Compound  Symmetry  Theory  Formation energy referenced to the P21/m phases of ScSbSe3 and InSbSe3 [meV atom⁻¹]
ScInSb2Se6  Pm  HSE06+D3(BJ)  6.759